Calculated properties

| Formula | Symmetry | System | Functional | Remark | Result |
|---|---|---|---|---|---|
| aqueous cleavage of the Si-O bond of SiF-O at a bridgehead of the cage Si(OSiH2O)3SiH (a cluster model of SiO2) by HF2⁻ | - | 3 extra explicit H2O, [etchant] = 1 M, associative pathway | ωB97M-V/C-PCM//B3LYP-D4 | this method missed its lab check | largest free energy barrier at 25 °C measured from the reactants or any preceding minimum 49.3 kJ mol⁻¹; log10 of the per-bond transition state theory rate in s⁻¹ at 25 °C in 1 M etchant 4.2 |
| the reaction Ir(MeCp)(chd)* → Ir(MeCp)* + chd* on Ir(211) precovered with 7.7 NH per nm² | - | 1.82 nm² cell, chd: 1,3-cyclohexadiene | rev-vdW-DF2 | this method missed its lab check on clean surfaces' barriers; an adsorbate's ring lies on the surface, and has nearly left its metal; the barrier may be far too high, as the path may not begin at the reactant's lowest pose; a lower path may have been missed; DFT didn't follow the whole path | E_a from the adsorbed reactant 2.00 eV |
| hafnium zirconate | Pc | La_Zr–V_O complex, at an O site coordinated by 1 Hf and 2 Zr (mean distance 2.11 Å), magnetic moment 1 μB in charge state +2 and 0 μB in charge state +1 | HISS | such values missed their lab check | photon energy of vertical emission on electron capture at charge +2, if radiative 4.15 eV |
| InAs(110) surface without adsorbates | - | reaction GaCl3(g) → GaCl2* + Cl* (dissociative adsorption; GaCl2 goes to the As atom and Cl to the In atom) at two bonded surface atoms (bare In and bare As), surface cell area 1.57 nm² | rev-vdW-DF2//r2SCAN+rVV10 | r2SCAN+rVV10 missed its lab check on barriers | activation barrier relative to the adsorbed state 0.76 eV; ΔE‡ measured from the infinitely separated reactants -1.27 eV; reverse activation barrier E_a(rev) 0.31 eV |
| carbon | Fd3̄m | Cl_C center, total magnetization (μB): 3 for q = 0, 2 for q = -1 | DD-r2SCAN | the spin is unsure; such values missed their lab check | emission FWHM at 0 K for electron capture in charge state 0 0.36 eV; emission bandwidth at 0 K for hole capture by a center of charge -1 0.37 eV |
| α-cristobalite SiO2(101) with 4.9 single silanols per nm² | - | surface O atom (bonded to Si, and to Si of the adsorbate; level with the adsorbate-free surface's top heavy atom) beside the adsorbed product of the step O-SiH2(NHtBu)* + O3 → O-SiH(NHtBu)(OOOH)* (earlier: SiH2(NHtBu)2 binds at O-H and loses NHtBu as tBuNH2), coverage 0.61 per nm² | r2SCAN+rVV10 | the product may have lower forms | d(O–Si) 1.61 Å; r(O_surf–Si_ads) 1.61 Å |
| SiH₃Cl* → SiH₂Cl* + H* on Cl-precovered, Si-terminated CoSi₂(111) (9.9 Cl/nm²) | - | 1.12 nm² surface supercell | RPBE//rev-vdW-DF2 | the layer has a lower arrangement that the search missed; the surface itself rearranges; the layer rearranges into a higher form than its reference, and a lower one may exist; may include a further rebuilding of the surface; DFT didn't follow the whole path; the clean surface's value is doubtful | change in transition-state energy from the clean surface, with both energies relative to the gas 1.77 eV |
| amorphous In-Zn mixed oxide with a molar In-to-Zn ratio of 1:3 | - | O atom (bonded to 2 In and 2 Zn; to 2 In and 1 Zn without the defect; 3.79 Å from the defect) at an O vacancy with one H 3.7 Å away (charge -1; as H on metal; the missing O was bonded to 4 Zn; the metals nearest to the vacant site are Zn at 1.3 Å, Zn at 1.7 Å, Zn at 1.7 Å, Zn at 2.8 Å and In at 3.3 Å) | r²SCAN | such values missed their lab check; a learned potential made the glass; it may ionize in a larger cell; metals trap two of the electrons, and in HSE06 such forms are almost never as stable as charge +1; includes a lasting rearrangement of the glass | ¹⁷O quadrupolar coupling constant C_Q 3.57 MHz; quadrupolar asymmetry parameter η_Q 0.55 |
| an adatom of Cl on the Se face on free-standing monolayer WSSe (Janus 2H) | - | - | HSE | such values missed their lab check | trap level E_t − E_v (0/-) 0.79 eV; trap depth E_c − E_t (0/-) 1.45 eV; (0/-1) transition level referenced to vacuum -5.03 eV |
| β-phase Si₃N₄ (0001) surface with areal densities of 6.0 NH₂/nm² and 6.0 NH/nm² | - | band of the rock of CH3 bonded to Si (mixed with the bend of NH bonded to two Si; the 3rd highest in wavenumber of 3 such; one mode per cell) at the reacting site after the step N-H* + SiMe3Cl → N-SiMe3* + HCl, 1.5 nm² supercell | GGA-PBEsol | such values missed their lab check in r2SCAN+rVV10; the product may have lower forms; less sure, as it couples to atoms that were held | harmonic frequency ω 642 cm^-1 |
| Al₈SbAs₇ | F4̄3m | Mg_Al center, ordered alloy, 16e Wyckoff site, mixed As3Sb1 coordination shell, average bond length 2.49 Å | DD-RSH-CAM | may be too deep; a less sure level; this method missed its lab check | trap level E_t − E_v (0/-) 0.48 eV; trap depth E_c − E_t (0/-) 1.30 eV |
| wurtzite AlN | P63mc | Co on Al's site, charge +1, spin 5/2, about C3v symmetry, nucleus: Al with 4 N at 1.89 Å, 4.99 Å from the atom with the most spin | HSE | the isotropic part lacks core polarization | isotropic ²⁷Al HFCC 0.19 MHz; ²⁷Al dipolar hyperfine coupling b (A_∥ = a_iso + 2b) 0.16 MHz |
| hexagonal La2O3 | P-3m1 | Co on La's site, charge -1, spin 3/2, about C3v symmetry, nucleus: O with 1 Co at 2.00 Å and 3 La at 2.43 to 2.49 Å, 2.0 Å from the atom with the most spin, mean of 3 alike | HSE | - | site-projected net spin of p character (PAW sphere) 0.042 electrons |
| amorphous In-Ga mixed oxide with a molar In-to-Ga ratio of 1:5 | - | O atom (neighbours Ga at 1.82 Å (which has 4 O), Ga at 1.83 Å (4 O), Ga at 2.08 Å (3 O); 3.13 Å from the defect) at an O vacancy holding one H (charge -1; as H on metal; the missing O was bonded to 4 Ga; nearest metals Ga at 1.4 Å, Ga at 1.8 Å, Ga at 2.3 Å, Ga at 2.5 Å and Ga at 3.3 Å) | HSE06 on r2SCAN geometries | such values missed their lab check; a learned potential made the glass; it may ionize in a larger cell; metals trap two of the electrons, and in HSE06 such forms are almost never as stable as charge +1; the sign means little, as η is near 1 | ¹⁷O quadrupolar coupling constant C_Q 5.46 MHz; quadrupolar asymmetry parameter η_Q 0.88 |
| Al3Hf | I4/mmm | free-standing 3.05 nm thick (112) film, D022 structure, 13 atomic layers, 300 K, current along [11-1] | PBEsol on rescaled r2SCAN geometries | not checked against measurements | width-normalised Sharvin conductance G_Sh/W 13.1 G₀/nm; ballistic conductance normalised to cross-sectional area 0.333 ×10¹⁵ S/m²; ballistic conductance per unit area normalised by its bulk value 0.687; electrical conductivity normalized to the bulk value for the same constant relaxation time 0.466 |
| Si dangling bond (backed by two O and one Si) with added SH near the interface of SiO2 on Si(001) (model 2) | - | 0.9 Å deep in a-SiO₂, measured from interface 1 | HISS | one site in one model; the defect moves or rebonds away from this site; the site was built around H, so may be tight; a lower structure may be missing; its depth differs with its charge; not checked against measurements | ΔE_b (positive if bound) relative to a free SH radical for E_F = E_VBM(Si) 1.45 eV; SH-radical binding energy, positive if bound, Fermi level at the gap center of Si 2.16 eV; E_b relative to an isolated SH radical (positive if bound), E_F at the conduction-band minimum of Si 2.86 eV |
| third intermediate in the aqueous cleavage of the Si-O bond of Si(OH)F2-OH by HF2⁻ | - | 3 further explicit waters, etchant at 1 mol/L, associative path; at this point: adduct | ωB97M-V/SMD//B3LYP-D4 | - | Si–O(leaving group) Wiberg bond index 0.43; IAO partial charge of the central Si 2.02 e; IAO charge q(O) of the leaving atom -0.73 e |
| a-InGaZnO (In:Ga:Zn = 2:1:1) | - | Ga atom (bonded to 4 O at 1.81 to 1.93 Å), quenched sample no. 8, free of defects | LAK on r2SCAN geometries | such values missed their lab check; a learned potential made the glass | ⁷¹Ga QCC (C_Q) 18.0 MHz |
| reaction H2O2* → 2 OH* on Mo(110) precovered with 1.7 PhEt per nm² | - | 1.75 nm² cell, PhEt: ethylbenzene | harmonic transition-state theory on rev-vdW-DF2 | this method missed its lab check on clean surfaces' barriers; the search may have missed a lower arrangement of the layer; no saddle, as the path falls straight to the products; may be too fast, as any rise to the separated fragments isn't counted; a reactant or product has no intact minimum | log10 k_b (s⁻¹ per site, unit coverages) at 300 °C -31.3 |
| short-circuited Mo(110)/Pca2_1-Hf₀.₅Zr₀.₅O₂(001)/Mo(110) heterostructure | - | 8 cation planes thick, ordered alloy, bcc Mo strained to fit the film, abrupt single-domain model, polarization counted from cubic fluorite, with Zr in place of all the outermost cations at its top interface, polarized toward the top interface | PBEsol on r2SCAN+rVV10 geometries | the same calculation in HSE06 missed its lab check | electron barrier height for polarization directed away from the interface 1.40 eV; electron Schottky barrier height with polarization pointing toward the interface 1.91 eV; hole barrier height for polarization directed away from the interface 2.65 eV; hole barrier Φ_h at the interface with positive bound polarization charge 2.14 eV |
| amorphous Ga-Zn mixed oxide with a molar Ga-to-Zn ratio of 1:2 | - | Zn atom (bonded to 3 O; to 4 O without the defect; 2.22 Å from the defect) at an O vacancy (charge 0; the missing O was bonded to 4 Zn; nearest metals Zn at 1.5 Å, Zn at 1.6 Å, Zn at 1.9 Å, Zn at 2.2 Å and Zn at 3.1 Å) | LAK on r2SCAN geometries | such values missed their lab check; a learned potential made the glass | C_Q(⁶⁷Zn) 37.2 MHz |
| bixbyite yttrium sesquioxide | - | Ca_Y–Si_Y complex, charge -1, spin 1/2, on the Y site with 6 O at a mean 2.28 Å and the Y site with 6 O at a mean 2.28 Å, about C1 symmetry, nucleus: O with 4 Y at 2.21 to 2.30 Å, 4.18 Å from the atom with the most spin | DD-PBE0 on HSE06 geometries | this charge is never the stable one; the sign means little, as η is near 1 | C_Q(¹⁷O) 0.82 MHz |
| gas-phase dissociation MnCp(CO)2(OH2)⁻ (in loosely held pieces) → MnCp(CO)(OH2)⁻ (as loosely held pieces) + CO | - | - | ωB97M-V//ωB97X-D3(BJ) | not checked against measurements; the double hybrid and the other functionals disagree; spin-contaminated | energy of dissociation at 0 K 1.55 eV |
| reaction Al(C2H5)(hfac)* → Al(C2H5)* + hfac* on Al/Cu-terminated η2-CuAl(001) (axes b < c < a) | - | hfac: hexafluoroacetylacetonate | r2SCAN+rVV10//rev-vdW-DF2 | the same calculation in rev-vdW-DF2 missed its lab check; only an estimate, as no saddle converged; further bonds break past the saddle | E_a from the adsorbed reactant 2.06 eV |
| wurtzite zinc monoxide | - | Ag_Zn–V_Zn complex, total magnetization (μB): 0 for q = -1, 1 for q = -2 | DD-r2SCAN + one-dimensional multiphonon theory with HSE06 coupling | a lower electronic state was found; from an extrapolated curve; other routes probably dominate; depends on where the coupling is taken; such values missed their lab check badly, and real capture can be far faster | hole capture cross section by direct multiphonon emission at room temperature for the defect in charge state -2 6.9e-17 cm² |
| Al(dmap)Cl2 adsorbed on Al-terminated Ni2Al3(10-11) | - | dmap: 1-dimethylamino-2-propoxide | r2SCAN+rVV10//rev-vdW-DF2 | the same calculation in rev-vdW-DF2 missed its lab check on binding energies | ΔG_ads (harmonic approximation, 200 °C, 10 Pa) -0.78 eV; ΔG_ads (harmonic approximation, 300 °C, 10 Pa) -0.50 eV; ΔG_ads (harmonic approximation, 400 °C, 10 Pa) -0.22 eV |
| amorphous Al₂O₃ surface with OH at an areal density of 7.2 nm⁻² | - | Ru atom (in a molecule with no bond to the surface; bonded to 10 C) of intact adsorbed (benzene)(1,3-cyclohexadiene)ruthenium, surface concentration Γ = 0.90 nm⁻² | r2SCAN ΔSCF on r2SCAN+rVV10 geometries | not checked against measurements; one small patch, and a learned potential made the glass; the surface is metastable, as it has a lower form; less sure for a transition metal in a compound | core-level Ru 3d5/2 binding-energy shift (relative to Ru bonded to 10 C in gaseous Ru(C6H6)(chd)) -0.52 eV; initial-state part of the Ru 3d5/2 shift (relative to Ru bonded to 10 C in gaseous Ru(C6H6)(chd)) 0.20 eV; final-state (screening) part of the Ru 3d5/2 shift (relative to Ru bonded to 10 C in gaseous Ru(C6H6)(chd)) -0.72 eV |
| baddeleyite-type hafnium(IV) oxide | - | Nb_Hf–Fᵢ complex, defect charge of 0 | r²SCAN | such values missed their lab check | defect-induced change in the 1s binding energy of one oxygen atom 3.2 Å from the center of the defect (initial-state model, relative to the perfect crystal) 0.55 eV; defect-induced change in the 1s binding energy of one oxygen atom 3.4 Å from the center of the defect (initial-state model, relative to the perfect crystal) 0.22 eV; defect-induced change in the 1s binding energy of one oxygen atom 3.6 Å from the center of the defect (initial-state model, relative to the perfect crystal) -0.15 eV; initial-state O 1s core-level binding-energy shift relative to the perfect crystal (single atom 3.9 Å from the defect center, lower value of the 2 inequivalent sites at that distance) -0.16 eV; initial-state O 1s core-level binding energy shift relative to the pristine crystal for an atom 3.9 Å from the defect center (higher value of 2 inequivalent site types at that distance) 0.34 eV |
| gaseous Zr(NMe2) | - | name: (dimethylamido)zirconium | binary-encounter-Bethe (BEB) theory on G0W0 levels//ωB97X-D3(BJ) | not checked against measurements; a ground state's spin is unsure | rate coefficient for ionization by electron impact (Maxwell–Boltzmann distribution, k_BT_e = 2 eV) 4.2e-15 m³/s; rate coefficient for ionization by electron impact (Maxwell–Boltzmann distribution, k_BT_e = 3 eV) 1.6e-14 m³/s; rate coefficient for ionization by electron impact (Maxwell–Boltzmann distribution, k_BT_e = 5 eV) 5.4e-14 m³/s; rate coefficient for ionization by electron impact (Maxwell–Boltzmann distribution, k_BT_e = 10 eV) 1.7e-13 m³/s |
| unmodified cobalt (0001) | - | ordered monolayer of the phosphonic acid C11H26NO3P (R-PO(OH)2 → RPO3H* + ½ H2, R = 11-aminoundecyl), 1-molecule cell, 3.17 molecules/nm² | rev-vdW-DF2 | not checked against measurements | monolayer formation energy per molecule from the uncoated substrate and the vapor (negative values favorable) -2.61 eV; reaction energy per unit area relative to the uncoated surface and gas-phase molecules (negative = favorable) -8.3 eV/nm²; substrate work function before coating 5.22 eV |
| a-InGaZnO (In:Ga:Zn = 1:4:1) | - | O atom (of a hydroxyl; neighbours Ga at 1.91 Å (which has 4 O), Zn at 2.19 Å (4 O), In at 2.37 Å (6 O); H at 0.989 Å; 0.99 Å from the defect) at interstitial H (charge +1; as a hydroxyl; nearest metals Ga at 2.3 Å, Zn at 2.3 Å, Ga at 2.4 Å, Ga at 2.5 Å and In at 2.8 Å), 1 eV smearing, energy calibration from the experimental ZnO peak position | r2SCAN with a full core hole | such values missed their lab check; a learned potential made the glass | X-ray absorption onset E_onset at the O K edge (0.25 Mb criterion) 533.95 eV; centre of gravity of the oxygen K-edge X-ray absorption spectrum over 528–548 eV 539.53 eV; O K-edge XAS peak position (1st of 3 peaks) 536.2 eV; E_peak (O K-edge XAS, 2nd of 3 peaks) 537.6 eV; O K-edge absorption peak energy (3rd of 3 peaks) 539.3 eV |
| 4H-carborundum | - | B_Si–Mg_Si complex, 4H polytype, charge -1, spin 1, on the quasi-cubic site of Si and the quasi-cubic site of Si, about C1 symmetry, nucleus: B with 4 C at 1.67 to 1.78 Å, part of the defect, 1.67 Å from the atom with the most spin | HSE | the ground state is unsure; in a test radical the isotropic part was over 25% off the all-electron value | boron-11 hyperfine tensor eigenvalue closest to zero -8.89 MHz; intermediate-magnitude principal value of the ¹¹B hyperfine tensor -11.0 MHz; largest-magnitude principal value of the ¹¹B hyperfine tensor -12.2 MHz; core-polarization contribution to the ¹¹B isotropic hyperfine coupling constant 0.21 MHz |